{"formula": "La₂NiIrO₆", "sg": "P1̄, triclinic", "xc": "r²SCAN+U", "avg. Bader charge (La) [e]": 2.15, "avg. Bader charge (Ni) [e]": 1.35, "avg. Bader charge (Ir) [e]": 1.69, "avg. Bader charge (O) [e]": -1.22}